Calculated properties

1. amorphous InGaZnO₄, Ga atom (with a share of the trapped electrons; neighbours O at 1.86, 1.86 and 1.94 Å; nearest metal Ga at 2.46 Å; 3.51 Å from the defect) at an O vacancy holding one H (charge -1; as H on metal; the missing O was bonded to 2 In and 2 Zn; nearest metals In at 2.0 Å, Zn at 2.0 Å, In at 2.5 Å, Zn at 2.8 Å and Ga at 3.6 Å): r2SCAN ΔSCF (remark: not checked against measurements; a learned potential made the glass; it may ionize in a larger cell; metals trap two of the electrons, and in HSE06 such forms are almost never as stable as charge +1; without the cell's charged background, about 0.2 eV higher per unit of positive charge) Ga 2p BE shift vs. mean Ga BE of the defect-free film -1.06 eV